DFT results

We ran r²SCAN-L on Sc3InO in Pmmm and found that its calculated Eg is 0.0 eV.

We ran DD-RSH-CAM on ordered Cs0.25Rb0.5K0.25H in P4/mmm and found that its calculated Eg is 4.9 eV.